Computed values

Compound & Symmetry & Case & Functional & Remark & Result \\
\hline
orthorhombic Pmc2₁ MgZnO2 with Sb at 1.3×10²¹ cm⁻³ on 6.25% of Zn sites & - & ordered alloy, neutral dopants (periodic supercell), pristine r2SCAN lattice, site symmetry Cs, spin-orbit coupling excluded & LAK on r2SCAN geometries & the same calculation in HSE06 missed its lab check; another form is close in energy, and other methods may prefer it & calculated change in the gap between the host-like VBM and CBM on doping 0.367 eV \\
sapphire (alumina) & - & C on the Al site (CAl), spin-polarized, total moment 0 μB at charge state +1 and 1 μB at charge state 0 & r2SCAN + one-dimensional multiphonon theory with HSE06 coupling & other routes probably dominate; such values missed their lab check badly, and real capture can be far faster & direct NMP electron capture cross section, 300 K, charge state +1 1.2e-16 cm² \\
a shorted capacitor of wurtzite Ga0.67Sc0.33N (0001) between Al-ended RhAl(001) electrodes & - & 8 cation planes thick, ordered alloy with zigzag chains of the rarer cation, CsCl-type RhAl strained to fit the film, abrupt single-domain model & PBEsol on r2SCAN+rVV10 geometries & not checked against measurements & E⊥ in the film (normal to the film plane, negative if opposing P) 6.2 MV/cm \\
chlorinated monoclinic HfO2(-111), with 2.3 terminal Cl and 6.9 bridging Cl per nm² & - & recoil ejection of HfCl from the surface, kick along the outward normal to the group HfCl as a whole with ligands that it shared with its neighbours, which has 4 Hf-O, 2 Hf-Cl and 2 Cl-Hf bonds to the surface and whose Hf lies 2.16 Å below the highest atom, 1.31 nm² cell at 0 K & r2SCAN molecular dynamics & not checked against measurements; may be off, as the trajectory didn't conserve energy well; it passes close to another atom; the threshold for a recoil of one of its atoms alone could be quite different & threshold energy for recoil ejection of Hf in the form of HfCl2O 21.7 eV \\
gas-phase dissociative electron attachment e⁻ + CoCp(CO)(SMe2) → Co(CO)(SMe2) + Cp⁻ & - & - & ωB97M-V//ωB97X-D3(BJ) & not checked against measurements; the double hybrid and the other functionals disagree; a ground state's spin is unsure & thermodynamic threshold (T = 0 K) 1.27 eV \\
encounter complex for gas-phase conversion of Mo(CH3)2F4 and Al(CH3)3 into Mo(CH3)3F3 and Al(CH3)2F by ligand exchange & - & singlet state & ωB97X-D3(BJ) & - & Al-F bond distance (bond that forms during the reaction) 1.94 angstrom; Mayer bond order of the Al–F bond formed in the reaction 0.32 \\
amorphous Ga-Zn mixed oxide with a molar Ga-to-Zn ratio of 5:1 & - & O atom (bonded to 3 Ga; 2.50 Å from the defect) at an O vacancy with one H 2.1 Å away (charge -1; as H on metal; the missing O was bonded to 3 Ga; the metals nearest to the vacant site are Ga at 1.5 Å, Ga at 1.6 Å, Ga at 2.1 Å, Ga at 3.2 Å and Zn at 3.3 Å) & HSE06 on r2SCAN geometries & such values missed their lab check; a learned potential made the glass; metals trap two of the electrons & ¹⁷O quadrupolar coupling constant C_Q 5.37 MHz \\
molybdenite (molybdenum disulfide) & P6_3/mmc, hexagonal & H in an interstitial position (H_i), spin-polarized, total moment 0 μB at charge state +1 and 1 μB at charge state 0 & DFT-HSE06 & - & mass-weighted displacement ΔQ between charge states +1 and 0 2.21 amu^½ Å; max. atomic displacement, +1/0 1.10 angstrom \\
gaseous LuI2 & - & name: lutetium diiodide & binary-encounter-Bethe (BEB) theory on G0W0 levels//ωB97X-D3(BJ) & not checked against measurements & Maxwell-averaged electron ionisation rate coefficient ⟨σv⟩ at Te = 2 eV 1.2e-15 m³/s; Maxwell-averaged electron ionisation rate coefficient ⟨σv⟩ at Te = 3 eV 7.5e-15 m³/s; Maxwell-averaged electron ionisation rate coefficient ⟨σv⟩ at Te = 5 eV 3.8e-14 m³/s; Maxwell-averaged electron ionisation rate coefficient ⟨σv⟩ at Te = 10 eV 1.5e-13 m³/s \\
β-Si3N4(0001) slab terminated by 6.0 OH and 6.0 NH per square nanometer of surface & - & surface O atom (bonded to H and Si, and to Mg of the adsorbate; donating an H bond to N; level with the adsorbate-free surface's top heavy atom) beside intact adsorbed MgCp2, surface coverage 0.67 nm⁻² & r2SCAN ΔSCF on r2SCAN+rVV10 geometries & its lab check passed, but had no case like this; the surface is metastable, as it has a lower form & O 1s binding energy (referenced to the vacuum level of the adsorbate-free surface, calibrated to one measured line) 538.04 eV \\
2H-aluminum nitride & - & Zr–Zr defect pair (ZrAl–ZrAl), charge +1, spin 1/2, about Cs symmetry, nucleus: Al with 4 N at 1.85 to 1.90 Å, 3.25 Å from the atom with the most spin & DD-PBE0 on HSE06 geometries & the isotropic part lacks core polarization & ²⁷Al Fermi contact coupling A_iso 10.4 MHz; ²⁷Al dipolar hyperfine coupling b (A∥ = a_iso + 2b) 0.89 MHz \\
substitutional Se at the Σ5(210)[001] symmetric tilt grain boundary in fcc Cu & - & one Se atom per 0.14 nm² of GB area, tension normal to the GB at 0 K, lateral lattice parameters fixed, 30-site bicrystal, minimum width 3.6 Å, GB spacing 12 Å & DFT-PBEsol & not checked against measurements; the boundary with Se gave way in part first, so it may depend much on the loading steps; less sure, as a step didn't converge & theoretical tensile strength change compared with the solute-free boundary -54.2 % \\